DFT results

Sc3InAl2N6 in Cm, no. 8, +1.5% biaxial strain in the (001) plane, other dimensions held by PBEsol → lowest optical phonon at the zone centre (negative if imaginary) 127.4 cm⁻¹
WMn in R-3m, no. 166 by SCAN (remark: not the ground state; doubtful) → magnetic moment 1.03 μB/atom
Ti2CSe2 in I4/mmm, on the lattice of Ti2CS2 by rVV10 (remark: without LO-TO splitting) → highest zone-center phonon 556 cm-1
Ti3AlC2 MAX phase by revPBE → calculated band gap 0.00 eV [expt.: band gap 0 eV (MAX phase, a metal, no gap)]